Computed values

PBEsol on rescaled r²SCAN geometries run on Ru in #194, Al_Ru–Ti_Ru defect pair, 96-atom host supercell (remark: not checked against measurements; only an order of magnitude, with no vibrational entropy) finished: log10 of the equilibrium pairing constant (the pairs' concentration over the product of the lone atoms', all per host atom, in dilute solution at 100 °C) = 1.7, log10 of the equilibrium pairing constant (the pairs' concentration over the product of the lone atoms', all per host atom, in dilute solution at 400 °C) = 1.4
RPBE on rescaled r²SCAN geometries run on Cu in #225, Ti_Cu–F_Cu defect pair, 108-atom host supercell (remark: not checked against measurements; only an order of magnitude, with no vibrational entropy) finished: log10 of the equilibrium pairing constant (the pairs' concentration over the product of the lone atoms', all per host atom, in dilute solution at 100 °C) = 10.7, log10 of the equilibrium pairing constant (the pairs' concentration over the product of the lone atoms', all per host atom, in dilute solution at 400 °C) = 5.9